ZrO2 (polar orthorhombic Pca2₁) doped with Mg on 3.12% of the cation sublattice and charge-balanced by vacancies on 1.56% of O sites, single-domain (111) epitaxial film at 0% in-plane biaxial strain, single Zr31MgO63 SQS, 1 ∥ long axis, 3 ∥ polarization defined relative to the fluorite phase | DFT-PBEsol (remark: not checked against measurements) | stiffness tensor element c11: 344 GPa | stiffness tensor element c22: 363 GPa | stiffness tensor element c33: 361 GPa | stiffness tensor element c23: 123 GPa | stiffness tensor element c13: 108 GPa | stiffness tensor element c12: 136 GPa